DFT results

Compound; Theory; Remark; Result
Al(N(CH3)2)F adsorbed on Al-terminated γ-TiAl(110); rev-vdW-DF2; -; "smallest bond length between Al of the adsorbate and Ti of the surface 2.64 Å; minimum Al(ads)-Al(surf) bond distance 2.75 Å; smallest bond length between N of the adsorbate and Al of the surface 2.01 Å; Al-N bond length of the adsorbed species 1.97 Å; C-N bond length of the adsorbed species 1.48 Å; Al-F bond length of the adsorbed species 1.69 Å"
Al(CH3CH(CH2)CH3)2 on Al-terminated Al3Ti(110); rev-vdW-DF2; some starts fell apart, so it may be short-lived; "smallest bond length between Al of the adsorbate and Ti of the surface 2.89 Å; minimum Al(ads)-Al(surf) bond distance 3.02 Å; Al-C bond length of the adsorbed species 2.02 Å; largest C-C bond length inside the adsorbate 1.54 Å"